Relaxed structures from a DFT study of interstitial H near the interface of SiO2 on Si(001)

They can include metastable forms and reference structures, such as a clean host or a free molecule. Learned potentials proposed many of the starting structures, and made any amorphous part.

A periodic cell (H7O86Si166, charge +1), relaxed in r2SCAN:
259
Lattice="12.1738 0 0 0 12.1738 0 -0.3008 0.1299 29.8115" pbc="T T T"
O 0.977 8.325 -0.001
O 5.982 6.064 0.103
Si 9.366 11.246 0.106
O 3.816 1.382 0.213
Si 2.471 8.95 0.4
Si 2.264 0.921 0.533
O 10.421 10.08 0.471
Si 4.493 5.548 0.637
Si 11.739 7.675 0.626
Si 7.121 10.561 0.621
Si 5.293 1.917 0.698
Si 11.913 3.904 0.723
Si 7.469 6.614 0.671
Si 9.566 3.277 0.886
O 9.889 0.292 1.019
Si 2.327 10.98 1.675
Si 3.526 7.337 1.819
Si 6.119 0.073 1.918
Si 1.119 2.431 1.943
Si 7.209 8.586 1.927
Si 10.913 9.428 1.915
Si 8.42 4.958 2.03
Si 12.11 5.863 1.975
Si 4.826 3.731 2.069
Si 9.667 1.39 2.215
Si 4.178 11.556 3.139
Si 5.331 8.005 3.235
Si 0.519 10.415 3.156
Si 2.922 3.137 3.31
Si 1.771 6.636 3.251
Si 9.045 9.088 3.323
Si 7.808 0.684 3.428
Si 11.587 1.779 3.445
Si 6.649 4.278 3.405
Si 10.255 5.55 3.377
Si 1.129 8.545 4.532
Si 3.549 1.215 4.554
Si 5.996 6.173 4.633
Si 4.755 9.8 4.621
Si 10.881 3.675 4.687
Si 2.368 4.914 4.716
Si 8.445 10.956 4.661
Si -0.044 12.105 4.716
Si 7.208 2.475 4.782
Si 9.656 7.337 4.75
Si 1.784 0.604 6.01
Si 5.333 1.829 6.012
Si 0.524 4.301 6.04
Si 4.205 5.525 6.031
Si 7.804 6.728 6.047
Si 11.526 7.965 6.008
Si 2.933 9.151 5.962
Si 6.598 10.362 6.002
Si 10.264 11.551 6.037
Si 9.068 3.067 6.07
Si 9.671 1.222 7.388
Si 1.147 2.449 7.36
Si 4.777 3.671 7.372
Si 8.429 4.896 7.402
Si -0.071 6.131 7.381
Si 3.569 7.35 7.369
Si 7.205 8.55 7.395
Si 10.88 9.749 7.406
Si 2.362 10.96 7.371
Si 5.988 12.189 7.368
Si 7.824 0.631 8.723
Si 11.496 1.849 8.731
Si 2.958 3.073 8.732
Si 6.599 4.268 8.748
Si 10.27 5.517 8.735
Si 1.755 6.724 8.737
Si 0.533 10.384 8.742
Si 4.177 11.563 8.738
Si 5.391 7.934 8.758
Si 9.043 9.128 8.755
Si 3.573 1.24 10.08
Si 7.227 2.451 10.101
Si 10.896 3.685 10.088
Si 2.378 4.898 10.101
Si 5.983 6.087 10.123
Si 9.635 7.293 10.126
Si 1.123 8.544 10.083
Si 4.789 9.759 10.111
Si 8.423 10.977 10.077
Si -0.074 12.216 10.102
Si 5.395 1.839 11.448
Si 9.059 3.105 11.446
Si 11.478 7.914 11.445
Si 2.95 9.128 11.431
Si 10.258 11.579 11.421
Si 1.756 0.633 11.463
Si 0.561 4.285 11.45
Si 4.168 5.494 11.517
Si 7.81 6.675 11.498
Si 6.612 10.389 11.46
Si 9.626 1.253 12.76
Si 1.248 2.504 12.849
Si 4.809 3.637 12.846
Si -0.018 6.102 12.807
Si 7.183 8.541 12.787
Si 10.826 9.741 12.77
Si 2.344 10.945 12.769
Si 5.999 12.218 12.832
Si 8.424 4.853 12.908
Si 3.529 7.346 12.852
Si 11.593 1.612 13.98
Si 10.33 5.555 14.145
Si 8.979 9.19 14.127
Si 0.518 10.257 14.075
Si 4.147 11.541 14.139
Si 7.829 0.738 14.183
Si 5.364 7.987 14.164
Si 3.07 3 14.302
Si 6.569 4.235 14.288
Si 1.744 6.687 14.261
H 11.001 2.585 15.179
Si -0.071 12.059 15.433
Si 5.959 6.18 15.492
Si 9.697 7.398 15.461
Si 8.357 11.05 15.455
Si 3.605 1.091 15.633
Si 2.529 4.884 15.604
Si 1.053 8.518 15.588
Si 4.773 9.778 15.57
Si 7.141 2.404 15.755
Si 10.837 4.014 15.848
Si 7.898 6.626 16.683
Si 10.268 11.425 16.729
Si 1.801 0.101 16.821
Si 2.832 9.347 16.845
Si 6.429 10.939 16.806
Si 11.242 8.453 16.91
Si 5.54 1.057 17.017
Si 8.775 3.614 16.991
Si 0.752 4.376 16.996
Si 4.313 5.575 17.039
O 8.158 5.108 17.253
O 10.731 9.953 17.275
O 2.329 10.819 17.348
H 4.813 4.343 17.722
O 0.52 5.844 17.655
H 10.06 0.168 17.88
O 7.841 7.714 17.891
O 1.252 0.788 18.189
O 1.048 3.367 18.233
O 3.06 8.416 18.186
O 6.856 10.208 18.224
O 11.325 7.834 18.417
O 9.143 3.114 18.5
Si 4.141 7.301 18.684
Si 7.014 8.716 18.846
O 10.437 5.402 18.904
Si 11.741 6.35 18.867
O 5.533 8.085 18.972
Si 1.59 2.091 19.072
Si 4.619 1.351 19.225
O 3.202 2.186 19.243
Si 9.686 4.163 19.631
O 4.343 12.022 19.806
O 5.633 2.152 20.199
O 0.401 6.325 20.221
O 3.721 6.713 20.156
O 7.825 8.824 20.231
O 0.798 1.967 20.473
O 10.784 3.411 20.5
O 8.472 4.751 20.485
H 2.143 11.027 20.585
O 6.085 5.736 20.81
O 10.601 0.872 21.148
O 8.014 1.471 21.064
H 2.413 7.961 21.13
O 8.732 11.146 21.131
Si 3.472 11.4 21.06
Si 11.547 2.193 21.211
Si 4.718 6.363 21.416
Si 6.574 2.043 21.516
Si 7.294 4.963 21.552
Si 8.123 9.71 21.559
Si 9.117 0.443 21.655
Si 0.536 6.947 21.706
O 4.208 10.105 21.687
O 1.712 8.047 21.785
O 6.776 3.533 22.109
O 11.315 7.652 22.084
O 3.365 0.374 22.197
O 5.075 7.717 22.206
O 4.014 5.253 22.347
O 6.721 9.85 22.335
O 9.19 9.034 22.543
O 5.88 1.094 22.64
Si 5.238 9.275 22.606
O 11.779 2.66 22.738
O 0.785 5.672 22.666
O 7.769 5.867 22.807
Si 4.352 1.149 23.213
O 3.913 2.697 23.171
O 9.972 4.589 23.214
O 9.022 0.542 23.267
Si 10.391 8.245 23.255
Si 3.882 4.238 23.604
Si 10.995 3.52 23.87
Si 8.959 5.662 23.889
O 9.744 7.048 24.142
Si 1.078 5.303 24.204
O 11.293 9.163 24.242
O 4.979 9.438 24.202
O 2.46 4.497 24.31
O 11.293 0.243 24.462
Si 9.842 0.937 24.596
O 4.253 0.457 24.679
O 5.052 4.511 24.696
O 10.085 2.526 24.755
O -0.093 4.323 24.759
O 1.14 6.668 25.047
O 1.7 12.001 24.959
O 4.813 7.054 25.13
O 8.396 5.103 25.284
Si 5.44 8.508 25.455
O 7.068 8.494 25.597
Si 0.223 12.169 25.605
Si 3.091 12.281 25.756
O 9.051 0.443 25.891
Si 4.952 5.627 25.869
Si 11.185 9.392 25.853
O 9.591 9.436 26.108
O -0.24 10.767 26.311
Si 1.122 7.385 26.493
O 2.268 8.527 26.505
O 0.317 1.333 26.556
Si 8.073 9.262 26.62
O 2.915 1.401 26.726
O 11.87 8.148 26.654
O 3.32 11.01 26.723
Si 7.748 5.069 26.756
O 3.677 5.269 26.775
O 6.286 5.753 26.761
O 7.449 10.745 26.821
O 4.827 8.974 26.884
O 7.447 3.547 27.187
Si 8.27 12.091 27.181
Si 3.332 9.485 27.254
Si 1.561 1.936 27.449
O 1.752 3.556 27.61
O 1.386 6.217 27.607
O 7.258 1.026 27.757
Si 2.478 5.013 27.816
O 8.737 5.86 27.773
O 8.168 8.46 28.02
Si 7.279 2.507 28.402
O 9.323 11.732 28.357
Si 8.743 7.146 28.791
O 3.028 9.391 28.845
O 1.273 1.216 28.876
H -0.158 4.27 29.127
O 5.89 2.609 29.245
H 6.029 10.473 29.193
O 8.56 2.78 29.345
O 3.161 5.147 29.282
O 10.274 7.419 29.318

A periodic cell (H7O86Si166, charge +1), relaxed in r2SCAN:
259
Lattice="12.1738 0 0 0 12.1738 0 -0.3008 0.1299 29.8115" pbc="T T T"
O 0.972 8.328 0.002
O 5.979 6.071 0.104
Si 9.36 11.246 0.12
O 3.813 1.389 0.216
Si 2.467 8.951 0.406
Si 2.263 0.923 0.541
O 10.414 10.078 0.478
Si 4.491 5.552 0.638
Si 11.734 7.676 0.628
Si 7.114 10.566 0.629
Si 5.293 1.923 0.696
Si 11.908 3.907 0.728
Si 7.467 6.615 0.67
Si 9.561 3.279 0.891
O 9.886 0.291 1.032
Si 2.323 10.982 1.682
Si 3.52 7.339 1.823
Si 6.114 0.081 1.923
Si 1.114 2.435 1.947
Si 7.204 8.588 1.93
Si 10.908 9.427 1.922
Si 8.415 4.962 2.033
Si 12.103 5.866 1.98
Si 4.823 3.737 2.07
Si 9.662 1.394 2.223
Si 4.172 11.563 3.144
Si 5.325 8.011 3.238
Si 0.512 10.421 3.161
Si 2.917 3.144 3.312
Si 1.763 6.643 3.256
Si 9.038 9.095 3.329
Si 7.801 0.692 3.434
Si 6.643 4.286 3.409
Si 10.247 5.558 3.383
Si 11.581 1.788 3.451
Si 1.12 8.552 4.537
Si 3.54 1.223 4.558
Si 5.988 6.181 4.638
Si 4.748 9.806 4.625
Si 10.872 3.684 4.693
Si 2.359 4.92 4.72
Si 8.437 10.964 4.667
Si 12.12 12.112 4.721
Si 7.199 2.484 4.789
Si 9.646 7.345 4.757
Si 1.774 0.614 6.014
Si 5.323 1.838 6.018
Si 0.514 4.312 6.045
Si 4.195 5.534 6.034
Si 11.516 7.977 6.014
Si 2.923 9.161 5.967
Si 6.588 10.372 6.008
Si 10.255 11.561 6.044
Si 9.058 3.078 6.077
Si 7.793 6.739 6.055
Si 9.66 1.234 7.395
Si 1.133 2.459 7.364
Si 4.765 3.681 7.376
Si 8.418 4.908 7.411
Si 12.091 6.142 7.387
Si 3.557 7.359 7.372
Si 7.194 8.561 7.404
Si 10.87 9.76 7.415
Si 2.349 10.97 7.375
Si 5.974 12.198 7.374
Si 7.811 0.642 8.727
Si 11.485 1.863 8.74
Si 2.945 3.084 8.736
Si 10.258 5.531 8.745
Si 1.742 6.735 8.742
Si 4.16 11.577 8.744
Si 6.585 4.279 8.753
Si 5.375 7.947 8.763
Si 9.031 9.145 8.765
Si 0.521 10.402 8.752
Si -0.087 0.059 10.115
Si 3.548 1.251 10.087
Si 7.213 2.464 10.104
Si 10.885 3.701 10.099
Si 2.36 4.908 10.104
Si 5.967 6.1 10.127
Si 9.624 7.31 10.136
Si 1.112 8.558 10.088
Si 4.769 9.771 10.116
Si 8.415 10.996 10.088
Si 5.376 1.849 11.442
Si 9.045 3.109 11.449
Si 2.93 9.149 11.444
Si 10.241 11.614 11.438
Si 1.735 0.665 11.482
Si 0.555 4.288 11.465
Si 4.148 5.508 11.518
Si 7.789 6.696 11.503
Si 11.468 7.939 11.454
Si 6.594 10.404 11.457
Si 9.637 1.285 12.785
Si 4.788 3.647 12.838
Si -0.031 6.117 12.804
Si 7.163 8.562 12.793
Si 10.816 9.77 12.773
Si 2.315 10.969 12.778
Si 5.975 12.227 12.827
Si 1.176 2.499 12.884
Si 8.407 4.864 12.9
Si 3.515 7.361 12.858
Si 10.321 5.578 14.146
Si 8.969 9.207 14.12
Si 0.479 10.336 14.099
Si 4.126 11.555 14.139
Si 7.807 0.752 14.159
Si 11.474 1.852 14.155
Si 5.346 8.004 14.177
Si 3.046 3 14.289
Si 6.549 4.235 14.28
Si 1.714 6.741 14.271
Si 10.645 3.645 15.44
Si 8.353 11.074 15.435
Si -0.131 12.154 15.439
Si 5.983 6.19 15.482
Si 9.693 7.422 15.458
Si 3.58 1.101 15.639
Si 2.607 4.94 15.563
Si 1.033 8.583 15.601
Si 4.747 9.798 15.582
Si 7.08 2.384 15.745
H 11.882 3.792 16.488
Si 7.924 6.602 16.678
Si 10.244 11.452 16.743
Si 1.75 0.153 16.813
Si 6.44 10.924 16.786
Si 8.768 3.545 16.914
Si 11.221 8.482 16.909
Si 2.804 9.407 16.873
Si 5.522 1.023 17.014
Si 4.352 5.627 17.049
Si 1.064 4.456 17.173
O 8.243 5.071 17.176
O 10.699 9.973 17.286
O 2.286 10.88 17.38
H 4.8 4.384 17.748
O 0.488 5.864 17.653
H 9.998 0.172 17.905
O 7.824 7.628 17.936
O 1.221 0.923 18.15
O 3.046 8.462 18.208
O 6.916 10.178 18.182
O 9.239 3.085 18.407
O 1.292 3.506 18.439
O 11.292 7.843 18.412
Si 4.139 7.354 18.696
Si 7.033 8.702 18.843
O 10.436 5.402 18.936
Si 11.713 6.371 18.882
O 5.527 8.136 18.991
Si 1.67 2.089 19.16
Si 4.698 1.268 19.252
O 3.268 2.067 19.352
Si 9.704 4.115 19.589
O 4.462 11.935 19.841
O 5.715 2.095 20.196
O 0.411 6.361 20.211
O 3.73 6.729 20.157
O 7.846 8.82 20.226
O 8.45 4.645 20.428
O 0.833 1.936 20.524
O 10.801 3.357 20.46
H 2.187 11.054 20.549
O 6.094 5.715 20.773
O 8.076 1.495 21.109
O 8.726 11.147 21.131
Si 3.519 11.359 21.065
O 10.638 0.834 21.181
Si 11.563 2.169 21.224
H 2.423 7.99 21.177
Si 4.735 6.342 21.401
Si 6.617 2.031 21.54
Si 7.305 4.937 21.514
Si 8.121 9.709 21.556
Si 9.146 0.424 21.681
Si 0.533 6.961 21.709
O 4.174 10.026 21.7
O 1.707 8.06 21.815
O 6.768 3.533 22.118
O 11.304 7.661 22.072
O 3.426 0.331 22.203
O 5.111 7.673 22.222
O 4.028 5.221 22.315
O 6.707 9.847 22.312
O 9.18 9.041 22.553
Si 5.243 9.237 22.611
O 5.922 1.086 22.666
O 11.781 2.668 22.74
O 0.772 5.678 22.659
O 7.804 5.865 22.743
Si 4.387 1.131 23.224
O 3.928 2.673 23.162
O 9.974 4.58 23.211
O 9.04 0.501 23.292
Si 10.384 8.247 23.252
Si 3.889 4.218 23.583
Si 10.998 3.519 23.875
Si 8.956 5.659 23.866
O 9.742 7.042 24.131
Si 1.083 5.299 24.193
O 11.293 9.159 24.238
O 4.994 9.419 24.205
O 2.459 4.48 24.273
O 11.316 0.243 24.465
Si 9.861 0.927 24.611
O 4.275 0.452 24.695
O 5.049 4.505 24.682
O 10.09 2.52 24.755
O -0.09 4.326 24.759
O 1.165 6.66 25.042
O 1.72 11.995 24.966
O 4.811 7.045 25.134
O 8.363 5.111 25.254
Si 5.446 8.494 25.465
O 7.074 8.482 25.608
Si 0.241 12.159 25.609
Si 3.108 12.277 25.768
O 9.081 0.44 25.912
Si 4.943 5.612 25.863
Si 11.19 9.384 25.85
O 9.597 9.429 26.11
O -0.228 10.756 26.308
Si 1.131 7.377 26.489
O 2.273 8.524 26.508
O 0.328 1.323 26.561
O 11.876 8.136 26.641
Si 8.079 9.262 26.624
O 2.925 1.396 26.738
Si 7.743 5.071 26.741
O 3.333 11.004 26.733
O 3.664 5.247 26.758
O 6.271 5.735 26.764
O 7.456 10.747 26.812
O 4.831 8.964 26.892
O 7.463 3.546 27.181
Si 8.275 12.091 27.189
Si 3.337 9.479 27.262
Si 1.567 1.928 27.458
O 1.75 3.549 27.618
O 1.385 6.211 27.604
O 8.733 5.875 27.747
O 7.26 1.03 27.752
Si 2.475 5.005 27.815
O 8.17 8.472 28.029
Si 7.281 2.51 28.399
O 9.318 11.73 28.37
Si 8.742 7.147 28.786
O 1.273 1.208 28.883
O 3.027 9.386 28.85
H -0.165 4.278 29.131
O 5.888 2.612 29.238
H 6.028 10.482 29.196
O 8.557 2.783 29.348
O 3.167 5.151 29.275
O 10.272 7.416 29.318

A periodic cell (H7O86Si166, charge +1), relaxed in r2SCAN:
259
Lattice="12.1738 0 0 0 12.1738 0 -0.3008 0.1299 29.8115" pbc="T T T"
O 0.986 8.322 0.004
O 5.991 6.065 0.108
Si 9.377 11.243 0.115
O 3.824 1.381 0.22
Si 2.48 8.946 0.406
Si 2.273 0.919 0.541
O 10.432 10.078 0.478
Si 4.502 5.548 0.641
Si 11.748 7.671 0.633
Si 7.13 10.561 0.629
Si 5.301 1.914 0.706
Si 11.923 3.902 0.73
Si 7.476 6.615 0.678
Si 9.576 3.276 0.892
O 9.9 0.292 1.023
Si 2.337 10.977 1.682
Si 3.535 7.336 1.826
Si 6.128 0.071 1.926
Si 7.217 8.586 1.935
Si 10.924 9.424 1.923
Si 1.129 2.429 1.95
Si 8.43 4.959 2.035
Si 12.119 5.861 1.982
Si 4.835 3.731 2.074
Si 9.677 1.388 2.22
Si 4.188 11.554 3.146
Si 5.34 8.005 3.243
Si 0.529 10.412 3.163
Si 2.932 3.136 3.316
Si 1.781 6.634 3.258
Si 9.055 9.087 3.329
Si 7.819 0.683 3.433
Si 6.659 4.279 3.41
Si 10.264 5.549 3.384
Si 11.597 1.778 3.451
Si 1.138 8.543 4.54
Si 3.559 1.214 4.56
Si 6.007 6.174 4.641
Si 4.765 9.799 4.629
Si 10.891 3.674 4.692
Si 2.378 4.912 4.723
Si 8.457 10.955 4.666
Si -0.034 12.103 4.721
Si 7.219 2.476 4.787
Si 9.665 7.337 4.757
Si 1.794 0.602 6.015
Si 5.345 1.828 6.017
Si 0.534 4.3 6.046
Si 4.216 5.524 6.037
Si 11.535 7.965 6.015
Si 2.942 9.15 5.97
Si 6.611 10.361 6.006
Si 10.274 11.55 6.044
Si 9.079 3.067 6.076
Si 7.814 6.73 6.057
Si 9.683 1.223 7.393
Si 1.156 2.447 7.365
Si 4.789 3.67 7.377
Si 8.441 4.897 7.41
Si -0.062 6.13 7.386
Si 3.58 7.35 7.375
Si 7.218 8.553 7.407
Si 10.889 9.749 7.414
Si 2.369 10.959 7.378
Si 6.002 12.187 7.371
Si 7.837 0.63 8.727
Si 11.507 1.849 8.739
Si 2.97 3.07 8.735
Si 10.281 5.517 8.744
Si 1.763 6.723 8.739
Si 4.19 11.561 8.736
Si 6.612 4.266 8.753
Si 5.402 7.934 8.765
Si 9.054 9.137 8.771
Si 0.539 10.388 8.752
Si -0.065 0.046 10.115
Si 3.585 1.233 10.078
Si 7.244 2.449 10.105
Si 10.909 3.686 10.098
Si 2.382 4.895 10.099
Si 5.996 6.086 10.127
Si 9.648 7.296 10.135
Si 1.132 8.543 10.086
Si 4.797 9.761 10.116
Si 8.446 10.991 10.097
Si 5.408 1.833 11.441
Si 2.954 9.132 11.435
Si 1.774 0.637 11.461
Si 9.073 3.092 11.454
Si 0.579 4.271 11.461
Si 4.173 5.493 11.509
Si 7.821 6.674 11.507
Si 11.489 7.923 11.455
Si 6.623 10.392 11.461
Si 10.268 11.613 11.457
Si 9.687 1.293 12.815
Si 4.808 3.631 12.829
Si -0.009 6.098 12.805
Si 3.534 7.343 12.844
Si 7.195 8.544 12.787
Si 10.84 9.757 12.776
Si 2.341 10.946 12.77
Si 6.004 12.216 12.835
Si 1.237 2.472 12.852
Si 8.447 4.844 12.908
Si 8.993 9.188 14.125
Si 0.51 10.306 14.099
Si 4.146 11.538 14.136
Si 7.851 0.723 14.174
Si 11.56 1.839 14.153
Si 10.349 5.534 14.163
Si 5.369 7.989 14.153
Si 3.071 2.999 14.284
Si 6.564 4.244 14.263
Si 1.751 6.696 14.259
Si -0.093 12.126 15.438
Si 11.197 3.751 15.469
Si 5.972 6.183 15.477
Si 9.728 7.397 15.454
Si 8.371 11.045 15.466
Si 3.568 1.08 15.627
Si 2.573 4.897 15.593
Si 1.056 8.534 15.58
Si 4.772 9.771 15.564
Si 7.007 2.353 15.71
H 9.922 3.286 16.312
Si 7.92 6.629 16.647
Si 10.283 11.421 16.745
Si 1.772 0.091 16.83
Si 2.833 9.344 16.841
Si 6.434 10.91 16.799
Si 11.256 8.448 16.912
Si 5.486 1.003 17.023
Si 0.802 4.341 16.965
Si 4.344 5.58 17.039
Si 8.483 3.507 17.1
O 8.223 5.084 17.163
O 10.751 9.947 17.287
O 2.331 10.814 17.347
O 0.462 5.789 17.614
H 4.845 4.346 17.72
H 10.043 0.144 17.908
O 7.837 7.654 17.907
O 1.271 0.766 18.223
O 1.073 3.348 18.219
O 3.07 8.409 18.18
O 6.877 10.172 18.209
O 11.313 7.795 18.408
O 9.002 3.091 18.563
Si 4.151 7.299 18.685
Si 11.699 6.295 18.835
Si 7.028 8.687 18.847
O 10.388 5.354 18.863
O 5.54 8.078 18.994
Si 1.601 2.083 19.083
Si 4.616 1.337 19.24
O 3.209 2.186 19.275
Si 9.646 4.154 19.647
O 4.342 12.012 19.827
O 5.657 2.136 20.189
O 0.334 6.247 20.205
O 3.714 6.702 20.15
O 7.849 8.805 20.226
O 0.795 1.977 20.477
O 10.753 3.37 20.465
O 8.466 4.775 20.519
H 2.131 11.027 20.597
O 6.072 5.731 20.822
O 8.028 1.477 21.088
H 2.392 7.89 21.061
O 8.717 11.142 21.126
Si 3.46 11.392 21.076
O 10.607 0.85 21.161
Si 11.539 2.182 21.206
Si 4.7 6.355 21.42
Si 6.577 2.035 21.523
Si 7.276 4.966 21.58
Si 8.124 9.699 21.553
Si 9.12 0.428 21.667
Si 0.505 6.916 21.669
O 1.673 8.027 21.686
O 4.193 10.097 21.702
O 6.764 3.527 22.116
O 11.296 7.633 22.071
O 3.358 0.366 22.213
O 5.051 7.706 22.214
O 3.995 5.243 22.345
O 6.713 9.828 22.316
O 9.192 9.04 22.547
O 5.876 1.084 22.638
Si 5.23 9.264 22.609
O 11.763 2.676 22.724
O 0.787 5.669 22.657
O 7.742 5.868 22.837
Si 4.351 1.142 23.221
O 3.913 2.69 23.175
O 9.954 4.593 23.207
Si 10.391 8.24 23.25
O 9.026 0.512 23.279
Si 3.872 4.231 23.607
Si 10.98 3.526 23.862
Si 8.95 5.665 23.9
O 9.738 7.05 24.143
Si 1.072 5.302 24.198
O 11.303 9.153 24.232
O 4.99 9.435 24.207
O 2.447 4.484 24.309
O 11.307 0.254 24.462
Si 9.849 0.931 24.6
O 4.263 0.453 24.688
O 10.073 2.525 24.742
O 5.045 4.511 24.692
O -0.109 4.331 24.75
O 1.146 6.666 25.042
O 1.71 12.002 24.962
O 4.819 7.052 25.133
O 8.406 5.099 25.298
Si 5.448 8.505 25.46
O 7.076 8.489 25.601
Si 0.233 12.169 25.606
Si 11.193 9.387 25.844
Si 3.1 12.278 25.765
O 9.071 0.441 25.903
Si 4.953 5.624 25.87
O 9.599 9.433 26.099
O -0.233 10.763 26.301
Si 1.128 7.38 26.491
O 2.277 8.521 26.506
O 0.326 1.33 26.562
O 11.877 8.145 26.648
Si 8.085 9.259 26.62
O 2.923 1.397 26.735
O 3.324 11.004 26.728
Si 7.752 5.064 26.768
O 3.678 5.265 26.773
O 6.288 5.746 26.761
O 7.461 10.743 26.82
O 4.835 8.971 26.888
O 7.451 3.542 27.195
Si 8.282 12.087 27.189
Si 3.338 9.479 27.259
Si 1.569 1.932 27.458
O 1.76 3.552 27.617
O 1.388 6.212 27.604
O 7.269 1.022 27.763
Si 2.482 5.01 27.819
O 8.738 5.856 27.785
O 8.184 8.46 28.02
Si 7.288 2.501 28.41
O 9.333 11.724 28.363
Si 8.752 7.147 28.799
O 3.034 9.384 28.848
O 1.28 1.211 28.884
H -0.148 4.269 29.133
H 6.041 10.473 29.199
O 5.898 2.603 29.251
O 3.169 5.152 29.282
O 10.283 7.415 29.325
O 8.569 2.778 29.351
